DFT results

crystal  space group  system  theory  remark  result
monoclinic HfO2  P21/c  Si on Hf's site next to Si on Hf's site, charge 0, C1 symmetry, local vibrational mode: the highest of 2, mainly a stretch of O-Si  DFT (r2SCAN)  -  modal KE fraction (O neighbour, 1.65 Å from defect Si) 0.74; modal KE fraction on the defect Si with the smaller d_min(Si–O) 0.16; modal KE fraction (O neighbour, 1.71 Å from defect Si) 0.04
single gas-phase pair of neutral Cd and Re atoms  -  lowest state found, E(AB) − E(A) − E(B)  scalar-relativistic r2SCAN  not checked against measurements  interaction energy at a separation of 0.4 Å 8015.2 eV; interaction energy at a separation of 0.45 Å 5535.5 eV; interaction energy at a separation of 0.5 Å 3930.9 eV; interaction energy at a separation of 0.6 Å 2137.9 eV; interaction energy at a separation of 0.7 Å 1225.3 eV; interaction energy at a separation of 0.8 Å 716.6 eV
surface reaction (CH3)3CNH2_ads → CH3C(CH3)CH3_ads + NH2_ads at the N/Ti-terminated (100) surface of TiN  -  -  harmonic transition-state theory on optB88-vdW//rev-vdW-DF2  the same calculation in rev-vdW-DF2 missed its lab check on barriers  lg(k_fwd/s⁻¹) at 200 °C -1.9; lg(k_fwd/s⁻¹) at 300 °C 1.0; lg(k_fwd/s⁻¹) at 400 °C 3.0; lg(k_rev/s⁻¹) at 300 °C, site-normalised, unit coverages 1.6; log10 of the reactive sticking coefficient at 300 °C -6.3
protonolysis reaction IrF6 + HN(CH3)2 → Ir(N(CH3)2)F5 + HF in the gas phase  -  -  ωB97M-V//ωB97X-D3(BJ)  this method missed its lab check on activation energies; spin-contaminated; strong spin-orbit coupling is left out  enthalpy of activation at 298 K (doublet pathway, from separated reactants) -4.6 kJ/mol
magnesium aluminium oxide spinel  -  B-for-Al substitution, dopant-favourable growth limit, (Δμ_B, Δμ_Al) = (-5.1, -6.71) eV with respect to the elements  r2SCAN with HSE06 band edges  the defect may not keep this charge in a larger cell; an unsure finite-size correction; not checked against measurements  formation energy at the VBM for charge state +4 1.59 eV
amorphous In-Ga oxide (In:Ga = 3:1)  -  In atom (bonded to 5 O; 2.45 Å from the defect) at interstitial H (charge +1; as a hydroxyl; nearest metals In at 2.5 Å, In at 2.6 Å, In at 2.8 Å, In at 2.9 Å and In at 2.9 Å)  DFT (r2SCAN)  such values missed their lab check, which had only other elements; a learned potential made the glass  ¹¹⁵In quadrupolar coupling constant C_Q -263 MHz; EFG tensor asymmetry 0.79
Ru(0001) fully covered with fcc-site H  -  C atom (in C4H10AlO; bonded to H, O and 2 C) of reacted AlMe2(OiPr) (split into C4H10AlO (on Ru) and CH4 (with H from the slab, with no bond to the surface)), 0.99 nm⁻² coverage  PBEsol ΔSCF on r2SCAN+rVV10 geometries  not checked against measurements; other products may be lower  core-level C 1s binding-energy shift (relative to C bonded to H, O and 2 C in gaseous AlMe2(OiPr), after adding the adsorbate-free surface's work function) -0.94 eV
β-trisilicon tetranitride  -  Li-for-Si substitution  r2SCAN with HSE06 band edges  -  lowest stable charge state -3 e